## orthorhombic AlNb2Rh5 in Pbam, orthorhombic
DFT-r2SCAN results
shortest Rh–Al bond length: 2.55 Å
shortest Nb–Rh bond length: 2.66 Å

## orthorhombic Hf3Ir2Zn in Cmmm, orthorhombic
DFT-r2SCAN results
spectral reflectance R(λ) at 450 nm: 40 %
spectral reflectance R(λ) at 550 nm: 53 %
spectral reflectance R(λ) at 633 nm: 56 %
spectral reflectance R(λ) at 650 nm: 56 %

## tetragonal P2RhSrTi in I-4m2, tetragonal
DFT-r2SCAN results
Fermi-level DOS projected onto Sr 4d orbitals (per eV per Sr atom): 0.091
Fermi-level DOS projected onto Ti 3d orbitals (per eV per Ti atom): 0.63
Fermi-level DOS projected onto Rh 4d orbitals (per eV per Rh atom): 0.79
Fermi-level DOS projected onto P 3p orbitals (per eV per P atom): 0.20

## orthorhombic C2H5LiO2 in Pbca, orthorhombic
r2SCAN+rVV10 results
Li-site V_zz: -0.183 ×10²¹ V/m²
η_Q(Li): 0.63
size of the Li NMR quadrupolar coupling C_Q: 0.177 MHz
max. NQR freq. (Li): 0.094 MHz

## CrSbS4 in C2/m
r2SCAN+rVV10 results
volume per atom: 21 Å^3/atom

## CaY5Mg4 in P4/mmm
DFT-r2SCAN results
11 component of the elastic stiffness tensor in Voigt notation: 58.2 GPa
12 component of the elastic stiffness tensor in Voigt notation: 28.9 GPa
13 component of the elastic stiffness tensor in Voigt notation: 31.3 GPa
33 component of the elastic stiffness tensor in Voigt notation: 49.0 GPa
44 component of the elastic stiffness tensor in Voigt notation: 38.1 GPa
66 component of the elastic stiffness tensor in Voigt notation: 38.9 GPa

## triclinic C24H24O18Yb2 in P-1, triclinic
r2SCAN+rVV10 results
effective hole mass along a direction 6° from the a axis: 1.4 m₀
effective mass of holes at 17° to the ac-plane normal: 6.9 m₀

## triclinic CdC7H2O6·3H2O in P1, triclinic
DFT-r2SCAN results
45 component of the elastic stiffness tensor in Voigt notation: -5.6 GPa
46 component of the elastic stiffness tensor in Voigt notation: 0.0 GPa
56 component of the elastic stiffness tensor in Voigt notation: -1.9 GPa